Computed values

- Ga2AlP3 in Cm, Se substituting for P (next to 1 Al and 3 Ga), 1 in 15: DFT (PBEsol) (remark: doubtful: it includes the strain energy of another functional's geometry) substitution energy 0.67 eV